ordered Sc0.6Al0.4N [No. 166], +2.4% (0001) biaxial strain, out-of-plane dimension fixed by DFT-PBE → hole effective mass (harmonic mean over directions) 0.447 m_0, strain energy 19.01 meV/atom, direction-averaged in-plane stress σ_ip (positive for tension) 11.95 GPa